First-principles data

According to r2SCAN+rVV10, Pb2TlKCl6 (R3, No. 146) has a 3p-projected electron count per K site in the occupied bands of 6.0, a mean energy of the filled potassium 3p states measured from the valence band edge of -12.19 eV, a 6s-projected electron count per Tl site in the occupied bands of 2.0, a mean energy of the filled thallium 6s states measured from the valence band edge of -3.28 eV, a 6p-projected electron count per Tl site in the occupied bands of 0.7 and a 6s-projected electron count per Pb site in the occupied bands of 2.0.
According to DFT (r2SCAN), RhMn5Ti6 (Immm, No. 71) has a 3d-projected electron count per Ti site in the occupied bands of 2.9, a band center ε_3d − EF of occupied Ti states of -1.87 eV, a 3d-projected electron count per Mn site in the occupied bands of 5.9, a band center ε_3d − EF of occupied Mn states of -1.80 eV, a 4d-projected electron count per Rh site in the occupied bands of 8.3 and a band center ε_4d − EF of occupied Rh states of -3.51 eV.
At the DFT (r2SCAN) level, In12Ir6Ba (R-3m, No. 166) shows a 5p-projected electron count per In site in the occupied bands of 2.0 and a band center ε_5p − EF of occupied In states of -3.47 eV.
According to DFT (r2SCAN), A15 W3Si (Pm-3n, No. 223) has a 5d-projected electron count per W site in the occupied bands of 5.1, a band center ε_5d − EF of occupied W states of -3.55 eV, a 3p-projected electron count per Si site in the occupied bands of 2.9 and a band center ε_3p − EF of occupied Si states of -5.12 eV.
At the DFT (r2SCAN) level, PdBaSeO6 (P312, No. 149) shows a 2p-projected electron count per O site in the occupied bands of 4.9 and a mean energy of the filled oxygen 2p states measured from the valence band edge of -2.93 eV.
According to DFT (r2SCAN), Os3RhK2O12 (R-3m, No. 166) has a 2p-projected electron count per O site in the occupied bands of 4.8 and a band center ε_2p − EF of occupied O states of -4.36 eV.
According to DFT (r2SCAN), VFeCo (I4mm) has a 3d-projected electron count per V site in the occupied bands of 4.0, a band center ε_3d − EF of occupied V states of -2.43 eV, a 3d-projected electron count per Fe site in the occupied bands of 6.7, a band center ε_3d − EF of occupied Fe states of -3.15 eV, a 3d-projected electron count per Co site in the occupied bands of 7.7 and a band center ε_3d − EF of occupied Co states of -3.07 eV.
At the DFT (r2SCAN) level, KLiAgPS4 (I-4) shows a 3p-projected electron count per K site in the occupied bands of 6.0, a mean energy of the filled potassium 3p states measured from the valence band edge of -13.26 eV, a 4d-projected electron count per Ag site in the occupied bands of 9.9, a mean energy of the filled silver 4d states measured from the valence band edge of -3.15 eV, a 3p-projected electron count per P site in the occupied bands of 2.8 and a 3p-projected electron count per S site in the occupied bands of 4.8.
According to DFT (r2SCAN), W2Nb5 (I4/mmm, No. 139) has a 4d-projected electron count per Nb site in the occupied bands of 4.3, a band center ε_4d − EF of occupied Nb states of -1.76 eV, a 5d-projected electron count per W site in the occupied bands of 4.9 and a band center ε_5d − EF of occupied W states of -2.31 eV.
According to r2SCAN+rVV10, TlSe-type GaInSe2 has a 5s-projected electron count per In site in the occupied bands of 1.7, a band center ε_5s − EF of occupied In states of -3.56 eV, a 5p-projected electron count per In site in the occupied bands of 1.1, a 4s-projected electron count per Ga site in the occupied bands of 1.0, a band center ε_4s − EF of occupied Ga states of -7.57 eV and a 4p-projected electron count per Ga site in the occupied bands of 1.7.
According to r2SCAN+U, Sn3MnCsO8 (P1, No. 1) has a 5p-projected electron count per Cs site in the occupied bands of 5.9, a mean energy of the filled cesium 5p states measured from the valence band edge of -7.34 eV, a 3d-projected electron count per Mn site in the occupied bands of 4.9, a mean energy of the filled manganese 3d states measured from the valence band edge of -3.40 eV, a 5s-projected electron count per Sn site in the occupied bands of 0.7 and a mean energy of the filled tin 5s states measured from the valence band edge of -7.50 eV.
At the r2SCAN+U level, BaLaFe2O6 (Fm-3m) shows a 5p-projected electron count per Ba site in the occupied bands of 5.9, a band center ε_5p − EF of occupied Ba states of -10.71 eV, a 5d-projected electron count per La site in the occupied bands of 1.1, a band center ε_5d − EF of occupied La states of -3.47 eV, a 4f-projected electron count per La site in the occupied bands of 0.2 and a band center ε_4f − EF of occupied La states of -2.56 eV.
At the DFT (r2SCAN) level, SnCoTb (Pnma, No. 62) shows a 5p-projected electron count per Sn site in the occupied bands of 3.2 and a band center ε_5p − EF of occupied Sn states of -2.68 eV.
At the DFT (r2SCAN) level, In2AgSr2 (Amm2, No. 38) shows a 4d-projected electron count per Ag site in the occupied bands of 9.9, a band center ε_4d − EF of occupied Ag states of -4.94 eV, a 5s-projected electron count per In site in the occupied bands of 1.5, a band center ε_5s − EF of occupied In states of -5.26 eV, a 5p-projected electron count per In site in the occupied bands of 2.8 and a band center ε_5p − EF of occupied In states of -1.46 eV.
According to DFT (r2SCAN), SrGa3B4O12 (R32, No. 155) has a 2p-projected electron count per O site in the occupied bands of 4.9 and a band center ε_2p − EF of occupied O states of -2.84 eV.
At the DFT (r2SCAN) level, KTe2O6 (C2/m, No. 12) shows a 2p-projected electron count per O site in the occupied bands of 5.0 and a mean energy of the filled oxygen 2p states measured from the valence band edge of -3.12 eV.